Simulation summary

LaPt2InSi in P4/nmm; r²SCAN; La-site V_zz: 8.68 ×10²¹ V/m²; La quadrupolar asymmetry parameter η_Q: 0.00; unsigned quadrupole coupling constant (QCC) of La: 43.2 MHz; maximum lanthanum nuclear quadrupole resonance (NQR) frequency: 9.26 MHz; In-site V_zz: -5.37 ×10²¹ V/m²; In quadrupolar asymmetry parameter η_Q: 0.00
CePaTe4 in Imm2; r2SCAN+rVV10; transport spin polarisation: -39 %
ordered BeSn0.5Ge0.5As2 in I-4; r²SCAN; 11 component of the elastic stiffness tensor in Voigt notation: 122 GPa; 12 component of the elastic stiffness tensor in Voigt notation: 48.0 GPa; 13 component of the elastic stiffness tensor in Voigt notation: 45.8 GPa; 33 component of the elastic stiffness tensor in Voigt notation: 123 GPa; 44 component of the elastic stiffness tensor in Voigt notation: 62.3 GPa; 66 component of the elastic stiffness tensor in Voigt notation: 64.3 GPa
AuCu4La2Sn3 in P-4m2; r²SCAN; ρλ figure of merit along the worst transport axis: 29.2 ×10⁻¹⁶ Ω m²
IrMoRh2 in Ama2, 193Ir Mössbauer spectrum; r²SCAN; Ir isomer shift δ (vs. Ir metal): 0.92 mm/s
C4NbSc2U in P2/m; r²SCAN; U-6d N(E_F) per eV per U atom: 0.15; U-5f N(E_F) per eV per U atom: 1.83; Sc-3d N(E_F) per eV per Sc atom: 0.35; Nb-4d N(E_F) per eV per Nb atom: 0.48; C-2p N(E_F) per eV per C atom: 0.12
HfOsP in P-62m; r²SCAN; average Bader volume of Hf: 12.3 Å3; average Bader volume of Os: 17.6 Å3; average Bader volume of P: 15.2 Å3
Ir4V3Zn in P4/mmm; r²SCAN; shortest V–Ir bond length: 2.57 Å; shortest Ir–Zn bond length: 2.68 Å
Sc4SnO in C2/c; r²SCAN; abs. cross section per particle volume (small sphere in water, 400–700 nm): 18 μm²/μm³; abs. cross section per particle volume (small sphere in water, 700–1350 nm): 6.5 μm²/μm³
Cu2InSc8 in C2/m; r²SCAN; 44 component of the elastic stiffness tensor in Voigt notation: 45.4 GPa; 55 component of the elastic stiffness tensor in Voigt notation: 18.6 GPa; 66 component of the elastic stiffness tensor in Voigt notation: 49.6 GPa; 15 component of the elastic stiffness tensor in Voigt notation: -12.5 GPa; 25 component of the elastic stiffness tensor in Voigt notation: -3.8 GPa; 35 component of the elastic stiffness tensor in Voigt notation: 10.1 GPa
MnNi3 in Pmmm; r²SCAN; NN Ni–Ni separation: 2.42 Å; shortest Mn–Ni bond length: 2.53 Å
AsBa2GaO in P2_1/m; r2SCAN+rVV10; average Bader volume of Ba: 28.0 Å3; average Bader volume of Ga: 24.3 Å3; average Bader volume of As: 37.7 Å3; average Bader volume of O: 16.3 Å3
Rb2Te5 in C2/m; HSE; theoretical smallest direct gap: 1.09 eV; theoretical band gap with SOC: 0.75 eV; theoretical direct gap E_g,dir with spin-orbit coupling included: 1.04 eV
SrBi4Cu3O12 in Im-3; r²SCAN; theoretical electronic band gap: 0.00 eV
Au2S4SnSr in I222; r2SCAN+rVV10 shifted to the HSE06 gap; long-wavelength limit of the optical refractive index n_∞: 2.56; electronic contribution to the dielectric constant: 6.54; RI at 589 nm: 2.78; zero-frequency electronic birefringence Δn(0): 0.217; Δn(589 nm): 0.239; E_onset (direct absorption, α = 1/μm): 2.73 eV
Ni3PtSi4Zr2 in P-4m2; r²SCAN; N(E_F) including spin-orbit coupling: 0.40 per eV per atom; cohesive energy including spin-orbit coupling: 5.73 eV/atom
AsBiHfZr in P-3m1; r²SCAN; ρλ figure of merit along the worst transport axis: 58.5 ×10⁻¹⁶ Ω m²
CeTcAsN in P4/nmm; r²SCAN; bare Drude plasma energy: 2.55 eV; lowest principal unscreened plasma frequency: 0.51 eV; energy of the lowest-lying plasmon: 16.77 eV; total solar absorptance of an opaque surface: 54 %; daylight transmittance of a 10 nm film: 30 %; width of the hyperbolic region: 0.01 eV
BaMnSrTe3 in Pnma; HSE; theoretical electronic band gap: 2.11 eV
EuCuIn4 in Cmcm; r²SCAN; Eu-site V_zz: 5.54 ×10²¹ V/m²; Eu quadrupolar asymmetry parameter η_Q: 0.33; unsigned quadrupole coupling constant (QCC) of Eu: 121 MHz; maximum europium nuclear quadrupole resonance (NQR) frequency: 35.5 MHz; Cu-site V_zz: -0.37 ×10²¹ V/m²; Cu quadrupolar asymmetry parameter η_Q: 0.43
LaNi2P2Sr in P-3m1; r²SCAN; bulk modulus K: 96 GPa
FeGe2Sr in P2_1/m; r²SCAN; theoretical electronic band gap: 0.00 eV
CaMg8Rh4 in I4/mmm; r²SCAN; ρλ figure of merit along the worst transport axis: 25.2 ×10⁻¹⁶ Ω m²
AsBi2La6Te3 in C2/m; r2SCAN+rVV10; ΔE_f: -1.69 eV/atom